Simulation summary

a-InGaZnO4 model prepared by cooling at 3 K/ps, In atom (with a share of the trapped electrons; neighbours O at 2.14, 2.18 and 2.29 Å; nearest metal In at 2.84 Å; 3.81 Å from the defect) at an O vacancy holding one H (charge -1; as H on metal; the missing O was bonded to 1 In, 1 Ga and 2 Zn; nearest metals Zn at 1.6 Å, Zn at 1.9 Å, Ga at 2.2 Å, In at 2.6 Å and Ga at 3.0 Å)
functional: r²SCAN
remark: such values missed their lab check, which had only other elements; a learned potential made the glass; metals trap two of the electrons, and in HSE06 such forms are almost never as stable as charge +1
¹¹⁵In quadrupolar coupling constant C_Q: -320 MHz
η (EFG): 0.73